DFT results

r2SCAN on HSE06 geometries run on corundum (aluminum(III) oxide), fluorine dopant on an oxygen site next to a chlorine dopant on an oxygen site (FO–ClO), spin-1/2 center with charge -1 and roughly C1 symmetry (remark: this charge is never the stable one) finished: combined contribution of all aluminum atoms to the net spin magnetisation = 0.69 electrons, combined contribution of all chlorine atoms to the net spin magnetisation = 0.02 electrons, combined contribution of all fluorine atoms to the net spin magnetisation = 0.05 electrons, combined contribution of all oxygen atoms to the net spin magnetisation = 0.24 electrons
PBEsol on HSE06 geometries run on wurtzite AlN (space group P63mc), Mg on Al's site next to Sc on Al's site, charge 0, spin 1/2, about Cs symmetry finished: combined contribution of all aluminum atoms to the net spin magnetisation = 0.01 electrons, combined contribution of all magnesium atoms to the net spin magnetisation = 0.02 electrons, combined contribution of all nitrogen atoms to the net spin magnetisation = 0.96 electrons, combined contribution of all scandium atoms to the net spin magnetisation = 0.01 electrons